- Ta2TiC3 [P-3m1, no. 164], neutral tantalum vacancy (site 2 of 2), relative to the pure elements, supercell of 48 atoms: TM (remark: doubtful: it includes the strain energy of another functional's geometry) defect formation energy 5.76 eV
- InMnVF6 [P312], neutral F vacancy, 27-atom cell, from the pure elements: DFT (PBEsol) defect formation energy 4.90 eV
- Si8C7Ge [F-43m, no. 216], neutral carbon vacancy (site 2 of 2), relative to the pure elements, supercell of 64 atoms: DFT (PBEsol) defect formation energy 4.41 eV
- Ga7P2As4Sb [Cm, no. 8], neutral gallium antisite on the arsenic site (site 4 of 4), relative to the pure elements, supercell of 42 atoms: r2SCAN meta-GGA defect formation energy 2.20 eV
- Sr2Zn3Ga4Si [P-4m2, no. 115], neutral zinc vacancy (5-fold site), relative to the pure elements, supercell of 30 atoms: MACE-MPA-0 (machine-learned potential) defect formation energy 0.82 eV
- WNi6Ga [P4/mmm], neutral W vacancy, 32-atom cell, from the pure elements: DFT (PBEsol) defect formation energy 1.15 eV
- In2Al2AsSb3 [P-4m2, no. 115], neutral antimony antisite on the indium site, relative to the pure elements, supercell of 32 atoms: SCAN+rVV10 (remark: doubtful: it includes the strain energy of another functional's geometry) defect formation energy 1.70 eV
- ScHf3Zn8 [P3m1, no. 156], neutral hafnium vacancy (next to 4 Hf and 12 Zn), relative to the pure elements, supercell of 36 atoms: r2SCAN meta-GGA defect formation energy 1.83 eV
- ordered Ta0.5Nb0.5W7 [Cmmm, no. 65], neutral tantalum antisite on the tungsten site (site 4 of 6), relative to the pure elements, supercell of 32 atoms: DFT (PBEsol) defect formation energy -0.36 eV
- boron monoselenide (BSe), neutral boron vacancy in a sheet, 36-atom cell, B-rich growth conditions: PET-OMat-S+D3(BJ) (machine-learned potential) defect formation energy 1.70 eV
- Pt2Ni3Sn4 [P3m1, no. 156], neutral nickel antisite on the platinum site (8-fold site), relative to the pure elements, supercell of 36 atoms: r2SCAN meta-GGA defect formation energy 1.11 eV
- Ti2Ir2CoCuAl2 [P-4m2], neutral Co vacancy, 32-atom cell, from the pure elements: DFT (PBEsol) defect formation energy 0.62 eV
- Nb5B2As [Fmmm], neutral H interstitial, 32-atom cell, from the pure elements: HSE06 hybrid DFT (remark: doubtful: it includes the strain energy of another functional's geometry) defect formation energy -0.59 eV
- Sn6Sb2TeSe3 [P-1, no. 2], neutral native antimony interstitial, relative to the pure elements, supercell of 36 atoms: DFT-LDA (remark: doubtful: it includes the strain energy of another functional's geometry) defect formation energy 0.29 eV
- BaPdGe2 [R-3m, no. 166], neutral palladium vacancy, relative to the pure elements, supercell of 52 atoms: HSE06 hybrid DFT (remark: doubtful: it includes the strain energy of another functional's geometry) defect formation energy 2.16 eV
- Co2AgCu2Al5 [Cm], neutral Cu interstitial, 30-atom cell, from the pure elements: PET-OMAD-S (machine-learned potential) defect formation energy -0.12 eV
- AuCu2 [P63/mmc, no. 194], neutral carbon at an interstitial site, 36-atom cell, Cu-rich growth conditions: r²SCAN+SOC (remark: doubtful: it includes the strain energy of another functional's geometry) defect formation energy 3.15 eV
- In2GaP2As [Cm, no. 8], neutral phosphorus antisite on the arsenic site, relative to the pure elements, supercell of 36 atoms: PET-OMat-S (machine-learned potential) defect formation energy -0.07 eV
- PuAl3 [Pm-3m, no. 221], neutral aluminum vacancy, 32-atom cell, Pu-rich growth conditions: DFT-LDA defect formation energy 1.83 eV
- TiFe2Co5 [I4/mmm], neutral Fe-on-Ti antisite, 32-atom cell, from the pure elements: DFT (PBEsol) (remark: doubtful) defect formation energy 1.16 eV
- RuNiAl12 [Amm2, no. 38], neutral aluminum vacancy (next to 10 Al and 1 Ru), relative to the pure elements, supercell of 42 atoms: r²SCAN+SOC (remark: doubtful: it includes the strain energy of another functional's geometry) defect formation energy -0.02 eV
- Zr2TiIn [P4/mmm, no. 123], neutral zirconium vacancy, relative to the pure elements, supercell of 32 atoms: HSE06 hybrid DFT (remark: doubtful: it includes the strain energy of another functional's geometry) defect formation energy 2.31 eV
- TaNbW2C3 [R3m], neutral Ta vacancy, 28-atom cell, from the pure elements: r²SCAN+SOC (remark: doubtful: it includes the strain energy of another functional's geometry) defect formation energy 2.54 eV
- Sc8C3Se3O [R-3m, no. 166], neutral native scandium interstitial, relative to the pure elements, supercell of 30 atoms: r2SCAN meta-GGA defect formation energy 2.88 eV